{"compound": "Ti₂Si₃", "space_group": "#116", "method": "PET-OMat-S (machine-learned potential)", "average volume per atom [A^3/atom]": 16.7}